Simulation summary

tetragonal In2GaBSb4 (space group I-42m) was studied in HSE06 (remark: doubtful: the gap is so narrow that the bands may be inverted), where its electron effective mass m* equals 0.03 m₀.

tetragonal Sr2Sc2O5 (space group P4/mmm) was studied in r2SCAN, where its electron effective mass m* equals 0.75 m₀.

Within PBEsol, tetragonal Ba2PH (space group P4/nmm) is found to have an electron effective mass m* of 0.24 m₀.

Within PBEsol, rhombohedral Ge7S2SeTe4 (space group R3m) (remark: doubtful: the gap is so narrow that the bands may be inverted) is found to have an electron effective mass m* of 0.17 m₀.

trigonal NaLiZnS2 (space group P3m1) (+0.75% biaxial strain in the (0001) plane) was studied in HSE12, where its electron effective mass m* equals 0.23 m₀.

tetragonal K2HgSiTe4 (space group P4/nbm) (P-42m order with 100% unlike pairs) was studied in r2SCAN (remark: doubtful), where its electron effective mass m* equals 0.24 m₀.

tetragonal KNaSe (space group P4/nmm) was studied in WC, where its electron effective mass m* equals 0.24 m₀.

tetragonal Y2SeO6 (space group I-42m) (on the lattice of Y2SO6) was studied in HSE06, where its electron effective mass m* equals 0.63 m₀.

Within r2SCAN+rVV10, orthorhombic Bi2TeO6 (space group Cmce) (at 9 GPa) is found to have an electron effective mass m* of 0.50 m₀.

rhombohedral HgZnO2 (space group R-3m) (-2.4% biaxial strain in the (10-10) plane, other dimensions held) was studied in r2SCAN, where its electron effective mass m* equals 0.40 m₀.

alpha-N (space group Pa-3) (+1.5% shear strain between [001] and [110]) was studied in HSE06+D3(BJ), where its electron effective mass m* equals 1.55 m₀.

tetragonal MgHg2ZnTe4 (space group I-4) was studied in HSE06, where its electron effective mass m* equals 0.09 m₀.